Simulation summary

formula  system  method  remark  segregation energy from the same defect in bulk CoAl (negative if bound) [eV]
diffusion of the Al self-interstitial along the coincidence interface of CoAl(110) with Si-terminated 3C-SiC(111)  domain-matched at 8:11 surface unit cells, 12.4° twist, SiC carrying strains of 3.1% and -3.3%  r²SCAN  this method missed its lab check; an idealized interface; metastable, as the host can rebuild around the defect; the host has moments that may be an artifact; not relaxed in its magnetic state; the defect's lowest form includes an antisite, and might come apart; the interface was relaxed in a higher electronic state  -5.13